First-principles data

PdTe₂ (palladium ditelluride) in P3̄m1, (101̄0) surface, 10.6 Å film by DFT (PBE) → mean nearest-neighbour distance 2.676 Å, separation of the film's two opposite outermost atomic planes 9.276 Å, closest atom–atom distance 2.673 Å
In₃Al₂As₂Sb₃ in Imm2, (100) surface, 4.4 Å film by DFT (PBE) → mean nearest-neighbour distance 2.631 Å, separation of the film's two opposite outermost atomic planes 3.277 Å, closest atom–atom distance 2.415 Å
MgSiN₂ (magnesium silicon nitride) in P3m1, (112̄0) surface, 7.8 Å film by DFT (PBE) → mean nearest-neighbour distance 1.777 Å, separation of the film's two opposite outermost atomic planes 6.813 Å, closest atom–atom distance 1.635 Å
Cd₂SSe in Pmn2₁, (100) surface, 4.2 Å film by DFT (LDA) → mean nearest-neighbour distance 2.453 Å, separation of the film's two opposite outermost atomic planes 2.689 Å, closest atom–atom distance 2.419 Å
Si₂CGe in P3m1, (112̄0) surface, 5.2 Å film by DFT (PBE) → mean nearest-neighbour distance 1.997 Å, separation of the film's two opposite outermost atomic planes 4.643 Å, closest atom–atom distance 1.795 Å
Ce2Cu3Zn in Cm, (010) surface, 4.4 Å film by DFT (PBEsol) → mean nearest-neighbour distance 2.472 Å, separation of the film's two opposite outermost atomic planes 2.955 Å, closest atom–atom distance 2.381 Å
ZnSnSb2, (110) film, about 9 Å thick, with As for the outermost Sb by DFT (PBEsol) → mean nearest-neighbour distance 2.562 Å, thickness d from the bottommost to the topmost atom 6.738 Å, first-neighbor distance from a substitutional site to the film's host atoms 2.455 Å
MoSSe in P-3m1, sheet, 3 layers by PBE+D3(BJ) → mean nearest-neighbour distance 2.446 Å, thickness d from the bottommost to the topmost atom 15.71 Å, average interlayer spacing 6.231 Å
Cu₂InAlO₄ in C2/m, (010) surface, 7.6 Å film by DFT (PBEsol) → mean nearest-neighbour distance 1.864 Å, separation of the film's two opposite outermost atomic planes 6.361 Å, closest atom–atom distance 1.761 Å
HfPtSSe₃ in Cm, isolated sheet, 1 layer by PBE+D3(BJ) → mean nearest-neighbour distance 2.519 Å, thickness d from the bottommost to the topmost atom 3.304 Å, lattice parameter along the a axis 3.674 Å, length of lattice vector b 6.058 Å
Tl₂O (dithallium oxide) in R3̄m, isolated sheet, 2 layers by r²SCAN+D3(BJ) → mean nearest-neighbour distance 2.533 Å, thickness d from the bottommost to the topmost atom 9.532 Å, average interlayer spacing 6.488 Å
Cs₂TiCl₄Br₂ in Imm2, (110) surface, 18.0 Å film by DFT (PBEsol) → mean nearest-neighbour distance 2.655 Å, separation of the film's two opposite outermost atomic planes 15.03 Å, closest atom–atom distance 2.313 Å
ZrNF (zirconium nitride fluoride) in P2₁/c, (001) surface, 10.6 Å film by DFT (PBEsol) → mean nearest-neighbour distance 2.071 Å, separation of the film's two opposite outermost atomic planes 9.873 Å, closest atom–atom distance 1.868 Å
IrMoO₅ in Amm2, (110) surface, 6.8 Å film by DFT (PBEsol) → mean nearest-neighbour distance 1.793 Å, separation of the film's two opposite outermost atomic planes 7.982 Å, closest atom–atom distance 1.687 Å
HfZr₂Ni₃Al₃ in Amm2, (010) surface, 5.9 Å film by DFT (PBEsol) → mean nearest-neighbour distance 2.513 Å, separation of the film's two opposite outermost atomic planes 4.529 Å, closest atom–atom distance 2.409 Å
In2GaAs3 in Imm2, (100) surface, 8.4 Å film by DFT (PBEsol) → mean nearest-neighbour distance 2.507 Å, separation of the film's two opposite outermost atomic planes 6.894 Å, closest atom–atom distance 2.430 Å